Computed values

Within HSE06 on r2SCAN geometries, an O atom (bonded to 2 In and 1 Ga; 3.18 Å from the defect) at an O vacancy holding one H (charge +1; as H on metal; the missing O was bonded to 2 In and 2 Zn; nearest metals Zn at 1.8 Å, Zn at 2.0 Å, In at 2.3 Å, In at 2.6 Å and Ga at 3.4 Å) in amorphous In-Ga-Zn oxide (In:Ga:Zn = 2:1:1) (remark: such values missed their lab check; a learned potential made the glass) is found to have a ¹⁷O quadrupole coupling C_Q (eQV_zz/h) of 5.72 MHz.
An O atom (bonded to 2 In, 1 Ga and 1 Zn at 1.83 to 2.33 Å) in amorphous In-Ga-Zn oxide (In:Ga:Zn = 10:1:1) (defect-free, quenched sample 2) was studied in r2SCAN with semicore states (remark: such values missed their lab check; a learned potential made the glass), where its ¹⁷O quadrupole coupling C_Q (eQV_zz/h) equals 3.44 MHz.
Within HSE06 on r2SCAN geometries, an O atom (bonded to 1 In, 1 Ga and 2 Zn at 1.85 to 2.45 Å) in amorphous InGaZnO4 (cooled at 270 K/ps) (defect-free, quenched sample 3) (remark: such values missed their lab check; a learned potential made the glass) is found to have a ¹⁷O quadrupole coupling C_Q (eQV_zz/h) of 2.59 MHz.
Within r2SCAN with semicore states, an O atom (bonded to 1 Ga and 2 Zn at 1.83 to 2.00 Å) in amorphous In-Ga-Zn oxide (In:Ga:Zn = 4:2:3) (defect-free, quenched sample 5) (remark: such values missed their lab check; a learned potential made the glass) is found to have a ¹⁷O quadrupole coupling C_Q (eQV_zz/h) of 4.22 MHz.